Calculated properties

HgI2 (space group I41/amd)
functional: r2SCAN+rVV10
number of electrons in occupied 5d states per Hg atom: 10
band center ε_5d − E_VBM of occupied Hg states: -6.26 eV
number of electrons in occupied 5p states per I atom: 5.4
band center ε_5p − E_VBM of occupied I states: -1.61 eV

SrMgCo2F8 (space group P2/m)
functional: r2SCAN+U
number of electrons in occupied 3d states per Co atom: 7.1
band center ε_3d − E_VBM of occupied Co states: -2.16 eV
number of electrons in occupied 2p states per F atom: 5.8
band center ε_2p − E_VBM of occupied F states: -3.58 eV